{"formula": "AgGeP", "sg": "R3m", "case": "on the lattice of NaGeP", "xc": "DFT (r2SCAN)", "mean nearest-neighbour distance [angstrom]": 2.602, "mean bond length between the Ag site and its 14 nearest neighbours [angstrom]": 3.364}
{"formula": "Se4Te2Zr3", "sg": "P-3m1", "xc": "rVV10", "lowest optical phonon frequency at Γ (imaginary shown as negative) [cm⁻¹]": 20.47}
{"formula": "RhSn2", "sg": "Fm-3m", "case": "+2% (001) biaxial strain", "xc": "hybrid DFT (HSE06)", "remark": "without LO-TO splitting", "highest optical phonon frequency at Γ [cm⁻¹]": 158}
{"formula": "Ge2Sc", "sg": "Cmcm", "xc": "PET-OMAD-S (machine-learned potential)", "lowest optical phonon frequency at Γ (imaginary shown as negative) [cm⁻¹]": 79.98}
{"formula": "ordered Sn0.75Ge0.25", "sg": "C2/m", "xc": "PET-MAD-S 1.6 (machine-learned potential)", "formation enthalpy [eV atom⁻¹]": 0.06}
{"formula": "OZn", "sg": "P6_3mc", "case": "+0.5% (11-20) biaxial strain", "xc": "Tersoff (force field)", "lowest optical phonon frequency at Γ (imaginary shown as negative) [cm⁻¹]": 31.51}
{"formula": "MgRuIrAl", "sg": "F-43m", "xc": "TM", "calculated band gap [eV]": 0.00}
{"formula": "CsBiF4", "sg": "P4/mmm", "xc": "SevenNet-l3i5 (machine-learned potential)", "formation enthalpy [eV atom⁻¹]": -2.60}
{"formula": "GeLi2PbSSe3", "sg": "Cm", "xc": "DFT-PBEsol", "direction-averaged optical dielectric constant": 9.265, "isotropically averaged refractive index n(λ → ∞)": 3.044}
{"formula": "TaTi2", "sg": "Cmcm", "xc": "HSEsol+SOC", "remark": "doubtful: the k-mesh, or the interpolation on it, may be too coarse", "near-Fermi-level density of states (DOS, window half-width ≈ 0.2 eV) [states/eV per atom]": 0.835}
{"formula": "Pd2Zr", "sg": "Fddd", "xc": "PET-OMat-S (machine-learned potential)", "remark": "without LO-TO splitting", "highest optical phonon frequency at Γ [cm⁻¹]": 194}
{"formula": "ordered Zn1.5Cd0.5OS", "sg": "C2", "case": "+3% equibiaxial strain in (001), other strain components zero", "xc": "hybrid DFT (HSE06)", "calculated minimum direct band gap [eV]": 1.922, "elastic strain energy [meV per atom]": 18.34, "mean in-plane stress σ_∥ (positive = tensile) [GPa]": 5.578}
{"formula": "LiLu2O6Ta", "sg": "P2_1/c", "xc": "DFT (r2SCAN)", "average electron effective mass [m₀]": 1.33}
{"formula": "Sc3C2", "sg": "R-3c", "xc": "hybrid DFT (HSE06)", "remark": "without LO-TO splitting", "highest optical phonon frequency at Γ [cm⁻¹]": 544}
{"formula": "ScTi5", "sg": "P-62m", "case": "lattice fixed to that of ScZr5", "xc": "DFT (LDA)", "near-Fermi-level density of states (DOS, window half-width ≈ 0.2 eV) [states/eV per atom]": 1.782}
{"formula": "AlBHfPbSe6", "sg": "R3", "xc": "MACE-MPA-0+D3(BJ) (machine-learned potential)", "Debye temperature Θ_D from the average sound velocity [K]": 165.8}
{"formula": "H6HfK2", "sg": "P-62m", "xc": "BLYP", "Debye temperature Θ_D from the average sound velocity [K]": 341.8}
{"formula": "HgSeSn", "sg": "P3m1", "xc": "DFT-PBEsol", "single-crystal elastic constant C44 [GPa]": 18.28, "Poisson's ratio (Voigt–Reuss–Hill average)": 0.309, "longitudinal wave velocity of the polycrystalline aggregate [km s⁻¹]": 2.328, "S-wave velocity of the polycrystalline material [km s⁻¹]": 1.224, "Debye temperature Θ_D from the average sound velocity [K]": 137.1}
{"formula": "TlSe-type In0.5Ga0.5Te", "xc": "PET-MAD-S 1.6 (machine-learned potential)", "remark": "without LO-TO splitting", "highest optical phonon frequency at Γ [cm⁻¹]": 229}
{"formula": "ordered Hg0.25Zn0.75Se0.25Te0.75", "sg": "R3m", "case": "external pressure of 2 GPa", "xc": "r2SCANh", "volume per atom [Å3/atom]": 27.6}
{"formula": "Al4CO4", "sg": "Cmc2_1", "case": "+1% uniaxial strain parallel to [010]", "xc": "r2SCAN+D3(BJ)-ATM", "remark": "without LO-TO splitting", "highest optical phonon frequency at Γ [cm⁻¹]": 921}
{"formula": "F6INa", "sg": "R-3", "xc": "DFT-PBEsol", "remark": "without LO-TO splitting", "highest optical phonon frequency at Γ [cm⁻¹]": 561}
{"formula": "ordered Ga0.5Al0.5N", "sg": "P3m1", "xc": "DFT (LDA)", "calculated band gap [eV]": 3.01}
{"formula": "MoS4Te", "sg": "P2/m", "xc": "rVV10", "remark": "doubtful: it relaxed to a cell whose proportions differ from the given one's by over 8%", "lowest optical phonon frequency at Γ (imaginary shown as negative) [cm⁻¹]": 76.55}